r2SCAN meta-GGA gives Zr substituting for Rh at the Σ3 (112)[1-10] symmetric tilt grain boundary in CsCl-type RhAl (most stable site, one solute atom per 0.87 nm²) a r_min(Zr–Al) measured from the solute of 2.65 angstrom, a r_min(Zr–Rh) measured from the solute of 2.88 angstrom, a Bader charge on the Zr solute atom of 1.07 e and an atomic volume of the Zr solute (Voronoi) of 15.4 Å3.